Simulation summary

| Compound | Space group | Functional | Crystallographic density Dx [g/cm^3] | Energy relative to competing phases [meV atom⁻¹] | Cohesion energy [eV/atom] | DOS at EF [per eV per atom] |
|---|---|---|---|---|---|---|
| Nb3Ir5 | Amm2 | r²SCAN | 16.75 | 54 | 7.45 | 0.60 |